DFT results

PBE+D3(BJ) predicts that a neutral S vacancy defect (v_S) in Sn3SSe5 (space group P3m1) (supercell of 36 atoms) has a mean outward shift of the defect site's first shell of neighbours of 0.042 Å and a largest shift of a host atom of 0.685 Å.